First-principles data

When Ru(tmm)(CO)3(ads) → Ru(CO)3(ads) + tmm(ads) on O-precovered (8.9 per nm²) Ru(10-15) (1.69 nm² cell, tmm: trimethylenemethane) is calculated with harmonic transition-state theory on optB88-vdW//rev-vdW-DF2 (remark: the same calculation in rev-vdW-DF2 missed its lab check on clean surfaces' barriers; the layer has a lower arrangement that the search missed; the layer rearranges into a higher form than its reference, and a lower one may exist; the search may have missed a lower arrangement of the layer; may be too fast, as any rise to the separated fragments isn't counted), the log10 of the reaction probability per collision from the gas (300 °C, if the layer doesn't block it) is 0.0.
When an In atom (bonded to 6 O; 2.80 Å from the defect) at interstitial H (charge +1; as a hydroxyl; nearest metals Zn at 2.4 Å, In at 2.6 Å, In at 2.8 Å, In at 2.8 Å and In at 3.4 Å) in a-InZnO (In:Zn = 2:1) is calculated with DFT-r2SCAN (remark: such values missed their lab check, which had only other elements; a learned potential made the glass; includes a lasting rearrangement of the glass), the quadrupole coupling C_Q of ¹¹⁵In is -262 MHz and the field-gradient asymmetry η is 0.76.
We ran r2SCAN+rVV10 on the reaction H2S → SH* + H* (dissociative adsorption) on bare monoclinic HfO2(-111) (computational cell spanning 1.31 nm^2) (remark: charges from the smooth valence density) and found that its total Bader charge of the atoms that came from the gas (at the transition state) is 0.00 e and its total Bader charge of the atoms that came from the gas (with the products adsorbed) is 0.02 e.
When a Ga atom (bonded to 3 C, and to O of the surface) of intact adsorbed Ga(tBu)3 on α-cristobalite SiO2(101) with 4.9 single silanols per nm² (coverage 0.61 per nm²) is calculated with PBEsol ΔSCF on r2SCAN+rVV10 geometries (remark: not checked against measurements), the core-level Ga 2p3/2 binding-energy shift (relative to Ga bonded to 3 C in gaseous Ga(tBu)3) is -1.08 eV.
We ran ωB97M-V/SMD//B3LYP-D4 on the breaking of the Ga-Sb bond in a cluster model of GaSb, Ga(OH)2(H2O)-SbH2, on reaction with HBr in the aqueous phase (reactants plus 3 explicit H2O, preformed etchant complex conc. 1 M, incoming group attaches to the metal first) (remark: this method missed its lab check; includes the metal's uptake of water; the metal may hold too few waters) and found that its Gibbs energy of the product complex relative to the separated reactants (25 °C) is -22.8 kJ/mol.
When KNbO3 in its perovskite form ((111) film, ε_biax = +2%, Cm, pseudocubic axes ordered a ≤ b ≤ c) is calculated with r2SCAN+rVV10 (remark: not checked against measurements), the mean polar displacement of Nb along a is 0.129 Å, the mean polar displacement of Nb along b is 0.128 Å, the mean polar displacement of Nb along c is 0.128 Å and the ionic polarization from formal charges is 30.0 μC/cm².
When Si–N acid hydrolysis with H3O⁺(aq) at SiF2-NH in cyclo-SiF2NH(SiH2NH) (Si3N4 cluster model) (reactants plus 3 explicit H2O, etchant conc. 1 M, direct non-adduct route) is calculated with ωB97M-V/C-PCM//B3LYP-D4 (remark: this method missed its lab check; no saddle was found, so a constrained structure stands in for it), the Gibbs energy of the transition state relative to the separated reactants (Si-O forms, Si-N breaks and H transfer, 25 °C) is 35.4 kJ/mol.
We ran DFT-HSE06 on F-doped amorphous Ga-Zn-O (one F_O, Ga:Zn = 1:5) (remark: a learned potential made the glass; not checked against measurements) and found that its standard deviation over sites of the Fermi level, counted upwards from the conduction band minimum, at which the ion takes two electrons and parts into a neutral O vacancy and a distant ion (charge +1) is 0.20 eV.
We ran PBEsol on HSE06 geometries on a vacancy–Hf defect pair (VAl–HfAl) in θ-aluminum oxide (C2/m) (charge +1, spin 3/2, on the Al site with 4 O at a mean 1.77 Å and the Al site with 4 O at a mean 1.77 Å, about Cs symmetry, nucleus: Al with 6 O at 1.81 to 2.01 Å, 3.51 Å from the atom with the most spin) (remark: the ground state is unsure) and found that its quadrupole coupling eQVzz/h of ²⁷Al is -7.11 MHz and its net spin on the atom (in its Voronoi cell) is -0.003 electrons.
We ran LAK on r2SCAN geometries on 4H-SiC (P63mc) with O on 6.25% of the Si sites (3.0×10²¹ cm⁻³) (periodic array of neutral dopants, site beside 4 C (quasi-cubic), at the undoped r2SCAN lattice, site symmetry m, no spin-orbit coupling) (remark: not checked against measurements; the structure may be peculiar to so small a cell; another form is close in energy, and other methods may prefer it; the valence band edge is ill-defined) and found that its calculated mean energy of the O p level in the gap (above the valence band edge) is 0.22 eV, its calculated bottom of the O p level in the gap (above the valence band edge) is -0.03 eV, its calculated top of the O p level in the gap (above the valence band edge) is 0.54 eV, its filling of the O p level in the gap is 100 % and its share on O of the O p level in the gap is 36 %.
When an added O atom (bonded to 2 Si at 1.61 to 1.62 Å with an angle of 152°; 1.4 Å into the amorphous SiO2 from the Si/SiO2 interface at the channel's upper face) at interstitial O (charge 0; 1.4 Å into the amorphous SiO2 from the Si/SiO2 interface at the channel's upper face) in a stack of (001) silicon with HfO2 over an interlayer of SiO2 is calculated with r2SCAN ΔSCF on HSE06 geometries (remark: atoms' shifts narrowly missed their lab check; one small model of the interface; atoms move off their sites), the core-level O 1s binding-energy shift (relative to the mean line inside the amorphous SiO2 on the channel's upper face without the defect) is -0.26 eV.
When a free-standing 0.71 nm thick (111) film of Au (Fm-3m) (3 atomic layers, with 6.8 Cl atoms/nm² adsorbed in an ordered layer on the top face, 300 K, current along [1-21]) is calculated with PBEsol + non-self-consistent spin-orbit coupling on rescaled r2SCAN geometries (remark: not checked against measurements; the adsorbed atoms are so close that they probably repel and overlap), the ballistic conductance per width (Fermi level shifted by -0.2 eV) is 7.20 G₀/nm, the ballistic conductance per width (Fermi level shifted by -0.1 eV) is 7.69 G₀/nm, the ballistic conductance per width (Fermi level shifted by +0.1 eV) is 6.76 G₀/nm and the ballistic conductance per width (Fermi level shifted by +0.2 eV) is 6.85 G₀/nm.
When one HCl molecule on free-standing graphene with a hexavacancy formed by removing one six-membered ring (in the physisorbed state) is calculated with r2SCAN+rVV10 (remark: the molecule can also react with the sheet), the distance of its centre of mass from the sheet's mid-plane is 2.26 Å, the lateral distance of its centre of mass from the defect's centre is 0.01 Å, the angle between the line from the molecule's Cl to its H and the normal that points away from the sheet is 165 degrees, the Bader charge of the molecule is -0.01 e, the shortest distance from the molecule's H to the sheet's C is 2.80 Å and the shortest distance from the molecule's Cl to the sheet's C is 3.72 Å.
We ran DFT-r2SCAN on hexagonal tungsten carbide (P-6m2) (WC-type, (10-11)[-12-10] shear, other stress components relaxed) and found that its distance between the W-C neighbours that the load stretches most (at 0% shear strain) is 2.199 Å, its distance between the W-C neighbours that the load stretches most (at 1.4% shear strain) is 2.211 Å, its distance between the W-C neighbours that the load stretches most (at 3.5% shear strain) is 2.231 Å, its distance between the W-C neighbours that the load stretches most (at 7% shear strain) is 2.269 Å, its distance between the W-C neighbours that the load stretches most (at 10.5% shear strain) is 2.316 Å and its distance between the W-C neighbours that the load stretches most (at 14% shear strain) is 2.373 Å.
When a Ti–Mg defect pair (TiHf–MgHf) in ordered Hf0.5Zr0.5O2 (Pc) (polar orthorhombic, layer-by-layer Hf/Zr ordering on (001), defect charge -2) is calculated with DFT-r2SCAN (remark: such values missed their lab check), the initial-state O 1s binding-energy shift from the perfect crystal (one atom 0.9 Å from the defect's centre) is -0.05 eV, the initial-state O 1s binding-energy shift from the perfect crystal (one atom 2.1 Å from the defect's centre) is -0.63 eV, the initial-state O 1s binding-energy shift from the perfect crystal (one atom 2.4 Å from the defect's centre) is -0.72 eV, the initial-state O 1s binding-energy shift from the perfect crystal (one atom 2.5 Å from the defect's centre) is -0.09 eV, the initial-state O 1s binding-energy shift from the perfect crystal (one atom 2.6 Å from the defect's centre) is -0.26 eV and the initial-state O 1s binding-energy shift from the perfect crystal (one atom 2.8 Å from the defect's centre) is -0.56 eV.
We ran DFT-r2SCAN on InN:C (P63mc, [C] = 2.0×10²¹ cm⁻³, 6.25% of In sites) (neutral dopant superlattice, lattice fixed at the undoped r2SCAN value, Cs site, without SOC) (remark: not checked against measurements; the host is distorted throughout the cell) and found that its spectral weight kept by the unfolded band (at the Fermi surface) is 58 %, its share of the band on C (at the Fermi surface) is 4.4 % and its share of the band on the replaced atom before doping (at the Fermi surface) is 2.5 %.